Calculated properties

Calculations on intermetallic ZrMnAu6 (#12) with r²SCAN + SOC yield a MAE per unit volume of 0.16 MJ/m³ and an E_MAE of 0.14 meV per magnetic atom.
Calculations on Fe5Co2 (R-3m) with r²SCAN + SOC yield a MAE per unit volume of 0.096 MJ/m³, an E_MAE of 0.0069 meV per magnetic atom, an anisotropy field of 0.096 T, a hardness parameter κ of 0.14 and a theoretical (BH)_max of 184 kJ/m³.